Simulation summary

amorphous form of InGaZnO₄, O atom (bonded to 1 In and 2 Ga; 3.74 Å from the defect) at interstitial H (charge +1; as a hydroxyl; nearest metals Ga at 2.3 Å, Zn at 2.6 Å, In at 2.8 Å, In at 2.9 Å and In at 3.0 Å) | LAK on r²SCAN geometries (remark: such values missed their lab check; a learned potential made the glass; includes a lasting rearrangement of the glass) | ¹⁷O quadrupole coupling constant (C_Q) 5.07 MHz